DFT results

| Crystal | System | Method | Remark | ΔH_rxn(298 K) [eV] |
|---|---|---|---|---|
| deposition of solid Mo from gaseous MoBr₄ and HCOOH by MoBr₄ + 2 HCOOH → Mo + 2 CO₂ + 4 HBr, with all other species gaseous | - | ωB97M-V with measured sublimation enthalpies | this method missed its lab check | -0.48 |
| reaction Ru(Me-amd)2(CO)2(g) + 10 N2O(g) → Ru(s) + 6 CO2(g) + 4 HCN(g) + 7 H2(g) + 10 N2(g) | Me-amd: N,N'-dimethylacetamidinate | CCSD(T) with measured sublimation enthalpies | - | -25.08 |